Dy$_{3}$Tl$_{5}$ intermetallic (Cmcm) / r²SCAN / number of 5d electrons per dysprosium atom in filled states: 2.1 / E$_{F}$-referenced center of mass of the occupied Dy 5d partial DOS: -2.11 eV / number of 6s electrons per thallium atom in filled states: 1.3 / E$_{F}$-referenced center of mass of the occupied Tl 6s partial DOS: -6.74 eV / number of 6p electrons per thallium atom in filled states: 2.0 / E$_{F}$-referenced center of mass of the occupied Tl 6p partial DOS: -2.57 eV
Ba6BiI5 (C2/m) / r²SCAN+rVV10 / number of 5p electrons per barium atom in filled states: 6.0 / E$_{F}$-referenced center of mass of the occupied Ba 5p partial DOS: -15.17 eV / number of 6s electrons per bismuth atom in filled states: 1.8 / E$_{F}$-referenced center of mass of the occupied Bi 6s partial DOS: -10.65 eV / number of 6p electrons per bismuth atom in filled states: 4.9 / E$_{F}$-referenced center of mass of the occupied Bi 6p partial DOS: -2.20 eV
NbFe$_{3}$ intermetallic (R$\bar{3}$m) / r²SCAN / number of 4d electrons per niobium atom in filled states: 4.3 / E$_{F}$-referenced center of mass of the occupied Nb 4d partial DOS: -2.64 eV / number of 3d electrons per iron atom in filled states: 6.8 / E$_{F}$-referenced center of mass of the occupied Fe 3d partial DOS: -2.69 eV
potassium magnesium zinc selenide (K$_{2}$MgZn$_{2}$Se$_{4}$) (C2/m) / r²SCAN+rVV10 / number of 3p electrons per potassium atom in filled states: 6.0 / normalized first moment of the occupied K 3p projected density of states about the VBM: -13.61 eV / number of 3d electrons per zinc atom in filled states: 10 / normalized first moment of the occupied Zn 3d projected density of states about the VBM: -6.52 eV / number of 4p electrons per selenium atom in filled states: 5.3 / normalized first moment of the occupied Se 4p projected density of states about the VBM: -1.97 eV